Calculated properties

| Formula | Symmetry | Theory | Largest lasting moment of a d shell in the paramagnet [μB] | Largest instantaneous moment of a d shell [μB] | Mass enhancement of the quasiparticles |
|---|---|---|---|---|---|
| HfFeSb | P63mc | PBEsol+DMFT | 0.768 | 1.823 | 1.809 |